When Ba2TmMoO6 in I4/mmm is calculated with HSE06 (remark: 4f levels left out), the calculated energy band gap is 1.19 eV.

We ran r²SCAN+rVV10 on Cs$_{2}$TaBr$_{2}$Cl$_{4}$ in I4/mmm, tetragonal and found that its CBM effective mass is 2.60 m_0.

When delta-europium disilicate in Pnma, orthorhombic is calculated with HSE06, the calculated energy band gap is 3.37 eV.

We ran r2SCAN on antiperovskite Ti$_{3}$TlC and found that its ΔE$_{f}$ is -0.53 eV atom⁻¹.

When C$_{18}$H$_{22}$N$_{2}$O$_{10}$ in P$\bar{1}$, triclinic is calculated with HSE06, the calculated E$_{g}$ (direct) is 3.24 eV and the calculated band gap with SOC is 3.19 eV.

When Y$_{2}$InB$_{2}$ in Cmmm, orthorhombic is calculated with r2SCAN, the reflectivity (450 nm) is 49 %, the reflectivity (550 nm) is 52 %, the reflectivity (633 nm) is 56 % and the reflectivity (650 nm) is 56 %.

When K$_{3}$V$_{3}$O$_{8}$ in P$\bar{3}$m1, trigonal is calculated with r²SCAN+U, the θ$_{CW}$ is -26 K.

When Ba5InGa2 in I4/mcm is calculated with r2SCAN, the density of electronic states at ε$_{F}$ is 1.00 per eV per atom.